Computed values

rev-vdW-DF2 predicts that BiLiSn3Te5(11-20) surface [R3m, rhombohedral] (film 8.8 angstroms in thickness) (remark: doubtful: it includes the strain energy of another functional's geometry) has a surface energy of 0.4 J/m2.